At the G0W0@ωB97X-D3(BJ)//ωB97X-D3(BJ) level, gaseous GaMe2(NiPr2) (name: (diisopropylamido)dimethylgallium) (remark: not checked against measurements) shows a binding energy of occupied level 20 (counted from the highest, with levels of like energy grouped) of 25.1 eV, a binding energy of occupied level 21 (counted from the highest, with levels of like energy grouped) of 25.2 eV and a binding energy of occupied level 22 (counted from the highest, with levels of like energy grouped) of 27.3 eV. At the G0W0@ωB97X-D3(BJ)//ωB97X-D3(BJ) level, gaseous InBr3(py) (name: tribromo(pyridine)indium) (remark: not checked against measurements) shows a binding energy of occupied level 20 (counted from the highest, with levels of like energy grouped) of 26.6 eV and a binding energy of occupied level 21 (counted from the highest, with levels of like energy grouped) of 30.7 eV.